[DFT-r2SCAN] 3C-SiC (F-43m), Co on Si's site: unpaired electrons (charge +1) = 0.0, unpaired electrons (charge 0) = 1, local moment on the Co atom (charge 0, in its PAW sphere) = 0.78 μB